Calculated properties

[optB88-vdW] La2Cu4AlSn3 [#21], In replacing Sn (In_Sn) (4-fold site), 1 out of 9 (remark: doubtful: it includes the strain energy of another functional's geometry): substitution energy = 0.2 eV